{"formula": "alpha-BeCl2", "sg": "Ibam", "xc": "vdW-DF3-opt1", "calculated band gap [eV]": 6.31}
{"formula": "BaSrTe2", "sg": "P4/mmm", "case": "+2% uniaxial strain along [001]", "xc": "MGGAC", "calculated band gap [eV]": 2.48}
{"formula": "lanthanum aluminum fluoride LaAlF6", "sg": "#225", "xc": "GW (G0W0 from HSE06)", "calculated band gap [eV]": 11.46}
{"formula": "ZnTeO4", "sg": "P2/c", "case": "+3.6% biaxial strain in the (010) plane, other dimensions held", "xc": "DD-PBE0+SOC", "calculated band gap [eV]": 3.05}
{"formula": "Au", "sg": "Fm-3m", "case": "+1% uniaxial strain along [110]", "xc": "HSE06 hybrid DFT", "calculated band gap [eV]": 0.00, "experimental value": "unstrained Au (Fm-3m): band gap = 0 eV (a metal, no gap)"}
{"formula": "yttrium vanadium germanide YV2Ge2", "sg": "#139", "xc": "rSCAN", "calculated band gap [eV]": 0.00}
{"formula": "CrC", "sg": "Fm-3m", "case": "-1.6% biaxial strain in the (110) plane", "xc": "HSE06 hybrid DFT", "calculated band gap [eV]": 0.00}
{"formula": "CdGeN2", "sg": "#122", "case": "under biaxial strain of +0.8% in the (001) plane", "xc": "HSE06 hybrid DFT", "calculated band gap [eV]": 2.00}
{"formula": "HfN2O6F2", "sg": "#164", "xc": "HSE06+D3", "calculated band gap [eV]": 4.97}
{"formula": "Cd2Rb2F4BrCl", "sg": "#107", "xc": "r²SCAN+D4", "calculated band gap [eV]": 3.66}
{"formula": "H2P2ZrO6", "sg": "P-3m1", "xc": "rVV10", "calculated band gap [eV]": 4.17}
{"formula": "Ga2In5Sb5As2", "sg": "#160", "case": "at 3 GPa", "xc": "DFT (PBEsol)", "calculated band gap [eV]": 0.00}
{"formula": "yttrium nickel silicide YNi3Si2", "sg": "#65", "xc": "LAK", "calculated band gap [eV]": 0.00}
{"formula": "strontium magnesium sulfide SrMg3S4", "sg": "#123", "xc": "LC-ωPBE", "calculated band gap [eV]": 8.40}
{"formula": "Nb4Ru3Al intermetallic", "sg": "#123", "xc": "HSE06 hybrid DFT", "calculated band gap [eV]": 0.00}
{"formula": "Gd5YAg4Al2", "sg": "I4/mmm", "xc": "HSE06 hybrid DFT", "calculated band gap [eV]": 0.00}